- sodium ferrite (NaFeO2) (space group R-3m), under uniaxial strain of +0.8% in the [0001] direction: GGA-PBEsol theoretical E_gap 0.00 eV
- ordered In0.5Ga0.5P (space group P3m1): MACE-MPA-0+D3(BJ) (machine-learned potential) V/N 23.1 Å³ per atom